gas-phase oxidative addition Rh(acac)(CO) + N2H4 → Rh(acac)(NH2)2(CO), acac: acetylacetonate
functional: ωB97M-V//ωB97X-D3(BJ)
remark: this method missed its lab check on activation energies; spin-contaminated
enthalpy of activation at 298 K (singlet pathway, from separated reactants): 49.8 kJ/mol

Σ59 (553)[1-10] symmetric tilt grain boundary in bcc W
functional: PBEsol
remark: not checked against measurements
interfacial work of separation: 5.18 J/m2

cubic Mo in Im-3m, Mo divacancy
functional: RPBE + transition-state theory with r²SCAN vibrations
remark: the same calculation in r2SCAN missed its lab check on diffusion in compounds, but not in pure metals
base-10 logarithm of the defect diffusivity in cm²/s at 300 °C: -12.6

one W atom on free-standing monolayer h-BN with a single B vacancy, at 2% biaxial tension, where it lands, in a periodic sheet of 71 atoms
functional: r²SCAN+rVV10
highest occupied molecular orbital (HOMO) energy with respect to the vacuum on the atom's side of the sheet: -4.01 eV
E_LUMO − E_vac (atom side): -1.87 eV

gaseous Zr(iPr)(OMe)3
functional: PBE0-D3(BJ)
Zr-L bond length (L bound through C): 2.244 Å
Zr-L bond length (L bound through O): 1.924 Å
intrinsic atomic orbital partial charge on the central zirconium: 1.53 e
net Bader charge on the Zr center: 2.50 e

amorphous In-Ga-Zn-O (In:Ga:Zn = 3:1:2), Zn atom (neighbours O at 1.95, 1.97, 2.06 and 2.10 Å; nearest metal In at 2.94 Å; 4.24 Å from the defect) at interstitial H (charge 0; as H on metal; nearest metals Zn at 1.8 Å, In at 2.3 Å, In at 2.8 Å, Zn at 3.0 Å and Ga at 3.1 Å)
functional: r²SCAN
remark: a learned potential made the glass; the structure isn't a minimum in HSE06; the isotropic part lacks core polarization; this form is never the stable one in HSE06
isotropic HFCC of ⁶⁷Zn: 8.2 MHz
smallest-magnitude ⁶⁷Zn A-tensor principal component: 7.2 MHz
⁶⁷Zn hyperfine principal value (intermediate in magnitude): 7.6 MHz
principal value of A(⁶⁷Zn) with the largest magnitude: 9.9 MHz

O vacancy near the interface of SiO2 on Si-strained Si0.75Ge0.25(001), 0.9 Å into the Si0.75Ge0.25 from interface 1, total charge 0, reaction: Si-Si + H2 → Si-H + H-Si
functional: RPBE + transition-state theory with a kT/h prefactor
remark: one path at one site in one model; not checked against measurements
log10(k_rev/s⁻¹) with zero-point energy correction at 125 °C: -8.3
log10(k_rev/s⁻¹) with zero-point energy correction at 400 °C: 0.6

TaBr5 in Pnma
functional: r²SCAN+rVV10//rev-vdW-DF2
remark: not checked against measurements
Δ_fG at T = 200 °C, harmonic, referenced to Ta(s) + Br2(g) at p(Br2) = 1 bar: -0.983 eV/atom
Δ_fG at T = 300 °C, harmonic, referenced to Ta(s) + Br2(g) at p(Br2) = 1 bar: -0.920 eV/atom
Δ_fG at T = 400 °C, harmonic, referenced to Ta(s) + Br2(g) at p(Br2) = 1 bar: -0.858 eV/atom

CHF3 adsorbed on amorphous HfO2 with 6.7 OH per nm², coverage 0.84 per nm², intact
functional: r²SCAN+rVV10
remark: one small patch, and a learned potential made the glass
q_ads (Bader, net): -0.04 e
vacuum energy level shift on adsorption: 0.14 eV

a-Ta2O5 slab with 4.7 surface OH per nm², reaction C5H13O3Si* + H2O → C5H14O3Si + OH* at a full inhibitor layer of trimethoxy(propyl)silane (bound by Si(nPr)(OMe)3 + H* → SiC5H13O2* + CH4O; 1.6 per nm²), surface cell area 1.27 nm²
functional: rev-vdW-DF2//r²SCAN+rVV10
remark: r2SCAN+rVV10 missed its lab check on layers' densities and losses; one patch of a glass that a learned potential made; the slab has a lower form
E_TS − E_IS, with the adsorbed state as initial state (IS): 1.07 eV
energy of the transition state with respect to the separated reactants: 0.57 eV
ΔE_r for forming the adsorbed products from the non-interacting reactants: -0.05 eV
reaction energy from the separated reactants to the separated products: 1.34 eV
desorption energy of the gaseous by-product: 1.39 eV

HCN/TiSi2(021) adsorption system (C49 phase, Si outermost layer, axes ordered a < c < b)
functional: detailed balance with unit sticking on optB88-vdW//rev-vdW-DF2
remark: the same calculation in rev-vdW-DF2 missed its lab check on binding energies
lg(k_des/s⁻¹) at T = 200 °C: -2.6
lg(k_des/s⁻¹) at T = 300 °C: 0.8
lg(k_des/s⁻¹) at T = 400 °C: 3.2

near-interface oxygen vacancy in a-Al2O3/a-In3GaZn2O8, 2.4 Å into the amorphous In3GaZn2O8 from interface 2, total charge 0, reaction: the O vacancy + H2 → 2 H on its cations
functional: r²SCAN+rVV10 + transition-state theory with a kT/h prefactor
remark: one path at one site in one model; not checked against measurements
base-10 logarithm of the zero-point-corrected forward rate in s⁻¹ at 125 °C: -2.5
base-10 logarithm of the zero-point-corrected forward rate in s⁻¹ at 400 °C: 4.0
log10(k_rev/s⁻¹) with zero-point energy correction at 125 °C: 3.1
log10(k_rev/s⁻¹) with zero-point energy correction at 400 °C: 7.4